First-principles data

Q: What does r²SCAN+rVV10 give for the (110) face of K2PtTe2 (potassium platinum telluride) (Immm)?
A: The surface formation energy is 0.29 J m-2.

Task: estimate the RPBE result for Ra3Sn2Te6 (R-3c) (compare: mixture).
Answer: electronic band gap from the Hammer–Hansen–Nørskov (RPBE) functional 0.97 eV

Q: What does r2SCAN give for Ir3PtZnGa3 (P4mm)?
A: The volume per atom is 13.9 Å3/atom.

Q: What does r2SCAN give for ZnBe4O5 (zinc beryllium oxide) (Imm2)?
A: The calculated E_g^dir is 4.68 eV.

Q: What does HSE06 give for MgNi7Ge4O16 (R-3m) (remark: the magnetic order is undecided)?
A: The magnetic moment is 0.07 Bohr magnetons per atom.

Task: estimate the r2SCAN result for the (111) surface of Zr2NbSi2 (P4/mbm).
Answer: surface formation energy 2.28 J m-2

Q: What does r²SCAN+rVV10 give for the (0001) face of CsHf2P3 (cesium hafnium phosphide) (P-3m1)?
A: The surface formation energy is 0.55 J m-2.

Q: What does r2SCAN give for SrCdSiSe4 (Ama2)?
A: The formation energy per atom is -1.15 eV/atom.